Calculations on the etch reaction MgCl2(s) + PMe3(g) → MgCl2(PMe3)(g) of bulk MgCl2 in R-3m with r2SCAN+rVV10 yield an overall reaction energy per atom removed of 1.52 eV.
With PBE0-D3(BJ)//ωB97X-D3(BJ), we obtain for Co(CH2CHCH2)(CO)3 + BH3 → CoH(CO)3 + BH2CH2CHCH2 (gas-phase ligand exchange) (remark: not checked against measurements) a transition-state enthalpy at 298 K (relative to the separated reactants, singlet path, step 1 of 2) of 37.9 kJ/mol.
Calculations on wurtzite AlN doped with 8.33% Gd on the cation sites (stress-free, Al44Gd4N48 SQS supercell, one configuration) with GGA-PBEsol (remark: the same calculation in HSE06 missed its lab check; 4f levels left out) yield a calculated band gap (counting any defect levels) of 3.39 eV.
With r2SCAN+rVV10, we obtain for lutetium-doped Al0.83Sc0.17N, hexagonal BN-like polymorph with planarity enforced, 12.5% cation-site doping (stress-free, Al34Sc8Lu6N48 SQS supercell, one configuration) an effective coordination number of Al of 4.5, a mean bond length of Al of 1.974 Å, an effective coordination number of Lu of 4.9, a mean bond length of Lu of 2.179 Å, an effective coordination number of Sc of 4.8 and a mean bond length of Sc of 2.111 Å.
With transition-state theory on rev-vdW-DF2//r2SCAN+rVV10, we obtain for MoCl5 adsorbed on a full inhibitor layer of acetylacetone (enol) (bound by Hacac → C5H7O2* + ½ H2; 2.7 per nm²), less one molecule per cell, on clean Cu(111) (10 Pa gas pressure, 1.48 nm² cell) (remark: not checked against measurements; with estimated vibrations) a log10 of the equilibrium fractional coverage by the intact molecule, ignoring reactions (400 °C) of 0.0.
With r²SCAN, we obtain for V_O in a-In-Ga-Zn-O (In:Ga:Zn = 5:1:3) (realization no. 1 of the 168-atom cell) (remark: a learned potential made the glass; not checked against measurements; a lower path may be missing) a long-range migration barrier from the deepest site (charge +2) of 1.25 eV.
Calculations on the aqueous cleavage of the In-O bond of In(OH)2(H2O)-OZn(OH)(H2O)2 (a cluster model of an oxide of In, Ga, Zn or Sn, such as IGZO or ITO) by OH⁻ (3 further explicit waters, etchant at 1 mol/L, hydrolysis) with PBE0-D3(BJ)/SMD//B3LYP-D4 (remark: this method missed its lab check; the change with temperature is unreliable; the metal has fewer neighbors than in many solids, so may react far more easily than its film; the metal may hold too few waters; ωB97M-V's barriers on metals are below measured ones; forms with a further bridge, which can be much lower, were left out) yield a log10 of the Eyring rate per bond in s⁻¹ (80 °C, 1 mol/L of etchant) of 7.8.
Calculations on a surface W atom (bonded to H and 10 W; level with the adsorbate-free surface's top heavy atom; one of 2 alike) beside reacted SiHMe3 (split into C3H9Si (on W) and H (on W)) on clean W(110) (coverage 0.88 × 10¹⁴ cm⁻²) with RPBE ΔSCF on r2SCAN+rVV10 geometries (remark: its lab check passed, but had no case like this; other products may be lower) yield a core-level W 4f7/2 binding energy (from the Fermi level, calibrated to one measured line) of 31.20 eV and a core-level W 4f7/2 binding-energy shift (relative to the substrate's own line) of -0.20 eV.